Computed values

vdW-DF-C09 gives tetragonal Hf2Sn (space group I4/mcm, tetragonal) (keeping the Hf2Ge lattice) a density of states within about 0.2 eV of the Fermi level of 0.334 states/eV per atom.